Simulation summary

MoPt2SeS4Te (P1) | MS-B86bl (remark: doubtful: it includes the strain energy of another functional's geometry) | energy relative to the composition-weighted average of MoPt2Se5Te and MoPt2S5Te in their Cm forms -2.321 meV/atom
MoPt2SSe4Te (P1, #1) | LDA (remark: doubtful: it includes the strain energy of another functional's geometry) | energy relative to the composition-weighted average of MoPt2Se5Te and MoPt2S5Te in their Cm forms -3.341 meV/atom
MoPt2S3Se2Te (P1, #1) | MS-B86bl (remark: doubtful: it includes the strain energy of another functional's geometry) | energy relative to the composition-weighted average of MoPt2Se5Te and MoPt2S5Te in their Cm forms 0.186 meV/atom